PBEsol predicts that intermetallic AuIn₃ (space group Immm) has a lowest zone-center optical phonon frequency (negative if imaginary) of 17.26 cm-1.

PBEsol predicts that AlB₃P₄ (space group P-43m) has a lowest zone-center optical phonon frequency (negative if imaginary) of 207.6 cm-1.

PBEsol predicts that a nanosheet of SnSSe (strained -1.2% along both in-plane axes) has a lowest zone-center optical phonon frequency (negative if imaginary) of 134.6 cm-1.

PBEsol predicts that Al₄N₃P (space group Amm2) has a lowest zone-center optical phonon frequency (negative if imaginary) of 144.8 cm-1.

SevenNet-l3i5 (machine-learned potential) predicts that ordered Hf₀.₇₅Zr₀.₂₅Se₂ (space group P-42m) has a lowest zone-center optical phonon frequency (negative if imaginary) of -30.40 cm-1.

vdW-DF-cx gives MgZn2O3 (space group P3m1) a lowest zone-center optical phonon frequency (negative if imaginary) of 75.18 cm-1.

PBEsol predicts that intermetallic CuNi₃ (space group Pm-3m) has a lowest zone-center optical phonon frequency (negative if imaginary) of 206.4 cm-1.

rigid-ion Morse (force field) gives barium titanium tin oxide (Ba₃Ti₂SnO₉) (space group Cmmm) a lowest zone-center optical phonon frequency (negative if imaginary) of 94.23 cm-1.

PBEsol gives L12 PdAu₃ (under uniaxial strain of +3% in the [001] direction, other dimensions fixed) a lowest zone-center optical phonon frequency (negative if imaginary) of 85.19 cm-1.

PBEsol predicts that zinc germanium nitride (space group Pna2₁) (keeping the ZnSiN₂ lattice) has a lowest zone-center optical phonon frequency (negative if imaginary) of 119.9 cm-1, an ε∞ (isotropic average) of 5.612 and a long-wavelength index of refraction (isotropic average) of 2.369. In the lab, ZnGeN2 (Pna21) shows a refractive index of 2.46 (film, at 632.8 nm, along c, ellipsometry).

PET-OMAD-S (machine-learned potential) predicts that Ga2AlAs3 (space group Imm2) has a lowest zone-center optical phonon frequency (negative if imaginary) of 72.05 cm-1.

PBEsol gives ordered PbS₀.₅Se₀.₅ (space group P4/mmm) (-2% axial strain in the [001] direction) a lowest zone-center optical phonon frequency (negative if imaginary) of 12.69 cm-1.

PBE predicts that TaSbO₅ (space group I4mm) has a lowest zone-center optical phonon frequency (negative if imaginary) of -152.6 cm-1.

r2SCAN predicts that zircon-type lutetium orthovanadate (space group I4₁/amd) (+3% axial strain in the [001] direction) has a lowest zone-center optical phonon frequency (negative if imaginary) of 97.85 cm-1.

r2SCAN gives GeSi7 (space group Cm) (at 2 GPa) a lowest zone-center optical phonon frequency (negative if imaginary) of 99.34 cm-1.

PBE gives SnSi4C5 (space group P3m1) (-3.6% biaxial strain in the (0001) plane) a lowest zone-center optical phonon frequency (negative if imaginary) of 99.54 cm-1.